Calculated properties

compound & system & method & remark & result \\
\hline
polar o-phase (Pca21) ZrO2 (101) film with 4 layers of metal ions and vacuum on both sides & polar direction c, 37 Å² surface cell with 1 F⁻ attached to the positive face and 1 O exchanged for F on the negative face & r2SCAN+rVV10 & not checked against measurements & separation of cation layers 1 and 2 (layer 1 at the face with positive polarization charge) 1.610 Å; separation of cation layers 2 and 3 (layer 1 at the face with positive polarization charge) 2.005 Å; separation of cation layers 3 and 4 (layer 1 at the face with positive polarization charge) 1.602 Å \\
free-standing (211) slab of antipolar orthorhombic (Pbca) Hf0.5Zr0.5O2 with 4 cation layers & indexing cell: 10.0 × 5.2 × 5.1 Å, cation order: alternating Hf/Zr planes, adsorbates: none & r2SCAN+rVV10 & not checked against measurements & cation interlayer distance d_1,2, counted from the higher-vacuum-level face 2.955 Å; cation interlayer distance d_2,3, counted from the higher-vacuum-level face 2.953 Å; cation interlayer distance d_3,4, counted from the higher-vacuum-level face 2.956 Å \\
a free-standing (110) film of 12 cation layers cut from polar orthorhombic (Pca21) HfO2 & polar axis c, bare & r2SCAN+rVV10 & not checked against measurements & distance between cation planes 1 and 2, counting inward from the surface (average of top and bottom faces) 1.300 Å; distance between cation planes 2 and 3, counting inward from the surface (average of top and bottom faces) 2.202 Å; distance between cation planes 3 and 4, counting inward from the surface (average of top and bottom faces) 1.499 Å; distance between cation planes 4 and 5, counting inward from the surface (average of top and bottom faces) 2.082 Å; distance between cation planes 5 and 6, counting inward from the surface (average of top and bottom faces) 1.554 Å; distance between cation planes 6 and 7, counting inward from the surface (average of top and bottom faces) 2.060 Å \\